monoclinic ordered SrCd2Al0.5In0.5Si (space group C2)
functional: PBEsol
B0: 55 GPa

orthorhombic Rh2Ir (space group Immm)
functional: r2SCAN+rVV10
N(E) within ~0.2 eV of EF: 1.066 states/eV per atom
average vF: 5.076 10⁵ m/s